| compound | method | remark | thermochemical reaction threshold ΔE(0 K) [eV] |
|---|---|---|---|
| dissociative electron attachment to gas-phase MoF$_{4}$(NH$_{2}$) yielding MoF$_{3}$(NH$_{2}$)⁻ + F | CCSD(T)//ωB97X-D3(BJ) | not checked against measurements; some of this molecule's thresholds have a large triples correction | 2.98 |
| the gas-phase dissociative ionization e⁻ + OsCp2 → OsCp + Cp⁺ + 2 e⁻ | r2SCAN-D4//ωB97X-D3(BJ) | not checked against measurements; a structure keeps a stray imaginary mode | 14.68 |
| electron-impact cracking of AlHCl gas to AlCl⁺ + H + 2e⁻ | CCSD(T)//ωB97X-D3(BJ) | not checked against measurements | 10.73 |
| the gas-phase dissociative electron attachment e⁻ + WHCl → WCl + H⁻ | ωB97M-V//ωB97X-D3(BJ) | not checked against measurements | 2.27 |
| the gas-phase dissociative ionization e⁻ + TaCl5(CO) → TaCl4(CO) + Cl⁺ + 2 e⁻ | B2GP-PLYP-D3(BJ)//ωB97X-D3(BJ) | not checked against measurements | 16.48 |
| dissociative ionization of gaseous MoCl(CO) to MoCl⁺ + CO + 2e⁻ by electron impact | ωB97M-V//ωB97X-D3(BJ) | not checked against measurements | 9.33 |
| reaction Fe(O$_{2}$CH)$_{2}$(g) + e⁻ → Fe(O$_{2}$CH)(g) + O$_{2}$CH⁻(g) | PBE0-D3(BJ)//ωB97X-D3(BJ) | not checked against measurements; a ground state's spin is unsure | 1.43 |
| the gas-phase dissociative ionization e⁻ + CrO(OH) → CrO⁺ + OH + 2 e⁻ | r2SCAN-D4//ωB97X-D3(BJ) | not checked against measurements | 12.98 |